gaseous Co(CF3)(CO)3, name: tricarbonyl(trifluoromethyl)cobalt; PBE0-D3(BJ)//ωB97X-D3(BJ) (remark: a ground state's spin is unsure); relative electronic energy of the triplet (singlet = 0) 0.09 eV